[DFT (r2SCAN)] YPt2Sn (P63/mmc): root mean square Fermi velocity = 6.39 10⁵ m/s, ωp,a = 5.37 eV, plasma frequency ωp along b = 5.37 eV, plasma frequency along the c axis = 3.25 eV